DFT results

r²SCAN gives the V_O+H complex in a-InGeO with In:Ge = 5:1 (charge state +1, H bonded to In (1.82 Å), closest O 2.74 Å away from H) (remark: a learned potential made the glass; this method's wavenumbers just missed their lab check) a largest harmonic wavenumber of the hydrogen vibrations of 1403 1/cm and a q_Bader(H) of -0.44 e.